Calculated properties

With HSE06 on r²SCAN geometries, we obtain for an In atom (with a share of the trapped electrons; neighbours O at 2.16, 2.24, 2.26 and 2.28 Å; nearest metal In at 2.76 Å; 5.26 Å from the defect) at interstitial H (charge -1; as a hydroxyl; nearest metals Zn at 2.5 Å, In at 2.6 Å, In at 2.6 Å, In at 3.0 Å and In at 3.3 Å) in amorphous InGaZnO_x (In/Ga/Zn molar ratio 10/1/1) (remark: such values missed their lab check, which had only other elements; a learned potential made the glass; it may ionize in a larger cell; metals trap two of the electrons, and in HSE06 such forms are almost never as stable as charge +1; the sign means little, as η is near 1) a quadrupole coupling constant C_Q of ¹¹⁵In of -329 MHz and an asymmetry parameter of the nuclear quadrupole interaction of 0.87.

With HSE06 on r²SCAN geometries, we obtain for an In atom (bonded to 5 O at 2.06 to 2.27 Å) (the higher in coupling of 2 such) in amorphous InGaZnO4 of low density (5.24 g/cm³) (defect-free, quenched sample 5) (remark: such values missed their lab check, which had only other elements; a learned potential made the glass) a quadrupole coupling constant C_Q of ¹¹⁵In of 309 MHz.

Calculations on an In atom (bonded to 5 O at 2.07 to 2.25 Å) in amorphous InGaZnO_x (In/Ga/Zn molar ratio 4/1/1) (defect-free quenched configuration #1) with HSE06 on r²SCAN geometries (remark: such values missed their lab check, which had only other elements; a learned potential made the glass) yield a quadrupole coupling constant C_Q of ¹¹⁵In of -228 MHz.

With r2SCAN, we obtain for an In atom (bonded to 5 O; 3.51 Å from the defect) at interstitial H (charge -1; as H on metal; nearest metals In at 1.8 Å, In at 1.9 Å, Ga at 2.8 Å, In at 3.4 Å and Ga at 3.5 Å) in amorphous In-Ga-Zn oxide (In:Ga:Zn = 2:1:1) (remark: such values missed their lab check, which had only other elements; a learned potential made the glass; usually not the lowest form at this charge) a quadrupole coupling constant C_Q of ¹¹⁵In of -286 MHz and an asymmetry parameter of the nuclear quadrupole interaction of 0.77.

Calculations on an In atom (bonded to 6 O at 2.04 to 2.29 Å) in amorphous In-Ga-Zn oxide (In:Ga:Zn = 3:1:2) (defect-free, quenched sample 7) with r2SCAN (remark: such values missed their lab check, which had only other elements; a learned potential made the glass) yield a quadrupole coupling constant C_Q of ¹¹⁵In of -266 MHz and an asymmetry parameter of the nuclear quadrupole interaction of 0.43.

With HSE06 on r²SCAN geometries, we obtain for an In atom (bonded to 6 O; 3.99 Å from the defect) at interstitial H (charge -1; as H on metal; nearest metals Ga at 1.6 Å, Ga at 2.5 Å, Ga at 2.5 Å, In at 2.9 Å and Ga at 3.2 Å) in amorphous InGaO_x (In/Ga = 1/1) (remark: such values missed their lab check, which had only other elements; a learned potential made the glass; usually not the lowest form at this charge) a quadrupole coupling constant C_Q of ¹¹⁵In of 221 MHz.

Calculations on an In atom (bonded to 5 O; 3.73 Å from the defect) at an O vacancy holding one H (charge +1; as H on metal; the missing O was bonded to 1 In, 1 Ga and 2 Zn; nearest metals Zn at 1.9 Å, Zn at 2.0 Å, Ga at 2.9 Å, Ga at 3.0 Å and In at 3.7 Å) in amorphous In-Ga-Zn oxide (In:Ga:Zn = 4:2:3) with HSE06 on r²SCAN geometries (remark: such values missed their lab check, which had only other elements; a learned potential made the glass; includes a lasting rearrangement of the glass) yield a quadrupole coupling constant C_Q of ¹¹⁵In of 198 MHz.

Calculations on an In atom (bonded to 5 O; 3.37 Å from the defect) at interstitial H (charge +1; as a hydroxyl; nearest metals Zn at 2.4 Å, In at 2.5 Å, In at 2.8 Å, In at 3.0 Å and In at 3.1 Å) in amorphous In-Ga-Zn oxide (In:Ga:Zn = 5:1:3) with HSE06 on r²SCAN geometries (remark: such values missed their lab check, which had only other elements; a learned potential made the glass) yield a quadrupole coupling constant C_Q of ¹¹⁵In of 415 MHz.

With HSE06 on r²SCAN geometries, we obtain for an In atom (bonded to 6 O at 2.06 to 2.38 Å) in amorphous InGaZnO_x (In/Ga/Zn molar ratio 2/1/2) (defect-free quenched configuration #1) (remark: such values missed their lab check, which had only other elements; a learned potential made the glass) a quadrupole coupling constant C_Q of ¹¹⁵In of -295 MHz.

With r2SCAN, we obtain for an In atom (bonded to 5 O at 2.05 to 2.26 Å) in amorphous InGaZnO_x (In/Ga/Zn molar ratio 1/1/2) (defect-free quenched configuration #6) (remark: such values missed their lab check, which had only other elements; a learned potential made the glass) a quadrupole coupling constant C_Q of ¹¹⁵In of -187 MHz and an asymmetry parameter of the nuclear quadrupole interaction of 0.62.

Calculations on an In atom (bonded to 5 O; 3.52 Å from the defect) at an O vacancy (charge 0; the missing O was bonded to 1 In and 2 Ga; nearest metals Ga at 2.0 Å, In at 2.0 Å, Ga at 2.7 Å, Ga at 3.2 Å and In at 3.5 Å) in amorphous In-Ga oxide (In:Ga = 3:1) with LAK on r²SCAN geometries (remark: such values missed their lab check, which had only other elements; a learned potential made the glass) yield a quadrupole coupling constant C_Q of ¹¹⁵In of -191 MHz.

Calculations on an In atom (bonded to 5 O at 2.09 to 2.26 Å) in am-In2O3 (defect-free quenched configuration #4) with LAK on r²SCAN geometries (remark: such values missed their lab check, which had only other elements; a learned potential made the glass) yield a quadrupole coupling constant C_Q of ¹¹⁵In of 150 MHz.

With r2SCAN, we obtain for an In atom (with a share of the trapped electrons; neighbours O at 2.14, 2.23 and 2.45 Å; H at 1.97 Å; nearest metal In at 3.24 Å; 1.52 Å from the defect) at an O vacancy holding one H (charge -1; as H on metal; the missing O was bonded to 3 In; nearest metals In at 1.5 Å, In at 2.1 Å, In at 2.4 Å, Zn at 2.4 Å and In at 3.6 Å) in amorphous InZnO_x (In/Zn = 2/1) (remark: such values missed their lab check, which had only other elements; a learned potential made the glass; it may ionize in a larger cell; metals trap two of the electrons, and in HSE06 such forms are almost never as stable as charge +1; includes a lasting rearrangement of the glass) a quadrupole coupling constant C_Q of ¹¹⁵In of 183 MHz and an asymmetry parameter of the nuclear quadrupole interaction of 0.49.

With r2SCAN, we obtain for an In atom (bonded to 4 O; to 6 O without the defect; 2.59 Å from the defect) at an O vacancy (charge 0; the missing O was bonded to 3 In and 2 Zn; nearest metals In at 1.5 Å, Zn at 2.2 Å, Zn at 2.3 Å, In at 2.6 Å and In at 2.6 Å) in amorphous In-Zn oxide (In:Zn = 1:5) (remark: such values missed their lab check, which had only other elements; a learned potential made the glass) a quadrupole coupling constant C_Q of ¹¹⁵In of 104 MHz and an asymmetry parameter of the nuclear quadrupole interaction of 0.62.